Simulation summary

- β-Si3N4(0001) with 6.0 Si-H and 6.0 NH per nm², etch step (*N)2(*NH)SiH + HF(g) → (*N)(*NH)SiHF + *NH (HF breaking the Si-N back bond (to *N)), 1.50 nm² cell: transition-state theory on HSE06-D3(BJ)//r²SCAN+rVV10 with a CCSD(T) cluster correction (remark: r2SCAN+rVV10 missed its lab check on barriers) log10 of the rate of passage through the TS in s⁻¹ per free site from the gas-phase reactant at 1 Torr and 25 °C -9.7, log10 of the rate of passage through the TS in s⁻¹ per free site from the gas-phase reactant at 1 Torr and 250 °C -4.7, log10 of the rate of passage through the TS in s⁻¹ per free site from the gas-phase reactant at 1 Torr and 600 °C -2.0, log10 of the rate constant in s⁻¹ for passage from the adsorbed state through the TS at 25 °C -6.2, log10 of the rate constant in s⁻¹ for passage from the adsorbed state through the TS at 250 °C 1.6, log10 of the rate constant in s⁻¹ for passage from the adsorbed state through the TS at 600 °C 5.6
- silanol-terminated SiO2(101) in the α-cristobalite structure, α_OH = 4.9 OH/nm² (single silanols only), reaction O-Co(iPr-amd)* + H2 → O-CoH* + HiPr-amd (co-reactant's ligand exchange; following O-H* + Co(iPr-amd)2 → O-Co(iPr-amd)* + HiPr-amd; the grafted Co is bonded to one O and one OH of the surface; iPr-amd = N,N'-diisopropylacetamidinato), 1.63 nm² surface cell: transition-state theory on ωB97M-V//r²SCAN+rVV10 (remark: r2SCAN+rVV10 missed its lab check on barriers; the products lie above the transition state; the reference surface isn't in its lowest form; the reference surface relaxed to a lower form) log rate (base 10, s⁻¹ per free site) with the gas at 1 Torr as the initial state, at 100 °C -5.1, log rate (base 10, s⁻¹ per free site) with the gas at 1 Torr as the initial state, at 200 °C -3.3, log rate (base 10, s⁻¹ per free site) with the gas at 1 Torr as the initial state, at 300 °C -2.1, log rate (base 10, s⁻¹ per free site) with the gas at 1 Torr as the initial state, at 400 °C -1.2
- otherwise Cl-covered Si(001)-2×1, reaction Si2Cl6(g) → Si2Cl5* + Cl* (dissociative adsorption) at the two atoms of one dimer (bare Si and bare Si), 2.36 nm² cell: transition-state theory on rev-vdW-DF2//r²SCAN+rVV10 (remark: r2SCAN+rVV10 missed its lab check on barriers) lg(r/s⁻¹) per vacant site for reaction from the gas phase at 400 °C and 1 Torr 1.0, lg(r/s⁻¹) per vacant site for reaction from the gas phase at 600 °C and 1 Torr 0.9, lg(r/s⁻¹) per vacant site for reaction from the gas phase at 800 °C and 1 Torr 0.8, lg(r/s⁻¹) per vacant site for reaction from the gas phase at 1000 °C and 1 Torr 0.8, lg(k/s⁻¹) for passage over the barrier from the adsorbed state at 400 °C 8.4, lg(k/s⁻¹) for passage over the barrier from the adsorbed state at 600 °C 9.3
- Ge(100)-(2×1)-H with singly H-terminated dimer atoms, reaction Ge-H* + SiH2Cl2 → Ge-Cl* + SiH3Cl (ligand's swap with surface hydrogen), 1.28 nm² surface cell: transition-state theory on rev-vdW-DF2//r²SCAN+rVV10 (remark: not checked against measurements) log rate (base 10, s⁻¹ per free site) with the gas at 1 Torr as the initial state, at 100 °C -11.4, log rate (base 10, s⁻¹ per free site) with the gas at 1 Torr as the initial state, at 200 °C -8.6, log rate (base 10, s⁻¹ per free site) with the gas at 1 Torr as the initial state, at 300 °C -6.8, log rate (base 10, s⁻¹ per free site) with the gas at 1 Torr as the initial state, at 400 °C -5.5, common logarithm of the rate constant in s⁻¹ for the adsorbed reactant to cross the barrier at 100 °C -3.2, common logarithm of the rate constant in s⁻¹ for the adsorbed reactant to cross the barrier at 200 °C 0.1
- hydroxylated (-111) surface of monoclinic HfO2, bearing 2.3 terminal and 2.3 bridging OH groups per square nanometre, reaction W(CO)6 → W(CO)5* + CO (neutral ligand's displacement), 1.31 nm² surface cell: transition-state theory on rev-vdW-DF2//r²SCAN+rVV10 (remark: not checked against measurements; the barrier may be largely the molecule's release from another site) log rate (base 10, s⁻¹ per free site) with the gas at 1 Torr as the initial state, at 100 °C -10.1, log rate (base 10, s⁻¹ per free site) with the gas at 1 Torr as the initial state, at 200 °C -8.0, log rate (base 10, s⁻¹ per free site) with the gas at 1 Torr as the initial state, at 300 °C -6.5, log rate (base 10, s⁻¹ per free site) with the gas at 1 Torr as the initial state, at 400 °C -5.5